First-principles data

Q: What does vdW-DF2 give for a neutral Se vacancy defect (VSe) (site 5 of 5) in Zn8SSe7 (space group Cm) (32-atom cell, μi = μi(pure element)) (remark: doubtful: it includes the strain energy of another functional's geometry)?
A: The energy of formation is 2.22 eV.

Q: What does r²SCAN give for a substitutional Pd impurity at the Co site (PdCo) in Co3Ir3MoW (space group P-6m2) (1/9 substitution)?
A: The substitution energy E_sub is -0.03 eV.

Task: estimate the PBEsol result for a neutral Ge vacancy defect (VGe) (site 2 of 5) in Sn3Si3CGe5 (space group Cm) (36 atoms/cell).
Answer: N(E) within ~0.4 eV of EF 0.199 states/eV per atom

Task: estimate the PBEsol+DMFT result for BiNiZr (space group Cmcm).
Answer: max. long-lived d moment (PM state) 0.047 μ_B, maximum equal-time d-shell moment 1.038 μ_B and quasiparticle mass enhancement 1.076

Task: estimate the LDA result for neutral antisite vanadium on the Mo sublattice in VMoSe4 (space group P-6m2) (24 atoms/cell).
Answer: N(E) within ~0.4 eV of EF 0.456 states/eV per atom, spin polarization around the Fermi energy -10.12 %, net spin magnetization integrated over the cell 3.533 μ_B and maximum atom-resolved spin moment 1.133 μ_B

Task: estimate the HSE06 result for AlGa3As4 (space group R3m).
Answer: calculated largest energy gap near the Fermi level 1.544 eV and calculated HOMO-LUMO energy gap ΔEHL 1.544 eV
As measured, Ga0.75Al0.25As (alloy, F-43m) has a band gap of 1.81 eV (film, 300 K, direct, reflectivity).

Task: estimate the r²SCAN result for Si substituting for Ge in Mg3PtAl3Ge2 (space group P-62m) (1 in 6).
Answer: substitution energy E_sub 0.27 eV

Q: What does r2SCAN+SOC give for the (100) face of RhBaB (space group P4/nmm) (9.7 Å thin film) (remark: doubtful: it includes the strain energy of another functional's geometry)?
A: The γ_surf is 1.00 J m⁻².